First-principles data

r2SCAN+rVV10 gives dicobalt hexacarbonyl tert-butylacetylene adsorbed on hydroxylated monoclinic ZrO2(-111), with 4.5 bridging OH per nm² (associative (non-dissociative) adsorption at 0.75 nm⁻²) (remark: at best metastable, as a reacted form is lower in r2SCAN+rVV10) a shortest O(adsorbate)-Zr(surface) bond length of 2.71 Å, a shortest O-H···O hydrogen bond length, from surface H to acceptor O of 2.00 Å and a largest Co-C bond length change, adsorbed minus free molecule of -0.021 Å.